According to r2SCAN+rVV10, Fm-3m Pt(111) on Cmcm BaPdS2(110) has a minimum distance across the interface d_min of 2.27 Å and an interface dipole of 2.93 eV.
According to r2SCAN+rVV10, the orthorhombic WTe₂(001)/orthorhombic FeP₂(010) interface, fit 2 has a minimum distance across the interface d_min of 3.30 Å and an interface dipole of -0.597 eV.
At the r2SCAN+rVV10 level, Fd-3m LaMg2(111) on R-3c LaAlO3(0001) shows a minimum distance across the interface d_min of 2.15 Å and an interface dipole of 0.399 eV.
According to r2SCAN+rVV10, the full-Heusler Co₂FeAl(111)/rhombohedral Al₂O₃(0001) interface has a minimum distance across the interface d_min of 2.04 Å and an interface dipole of 0.286 eV.